Crystal, System, Theory, Remark, Segregation energy relative to the most stable bulk Mo site (negative = bound) [eV]
bicrystal of bcc Mo with interstitial C at the asymmetric Σ33 33.6° boundary (-2 -13 5)∥(-3 -3 2), "site at rank 32 of 76 in descending stability according to a machine-learned interatomic potential, solute atoms per area 0.72 nm⁻²", r²SCAN, not checked against measurements, -1.13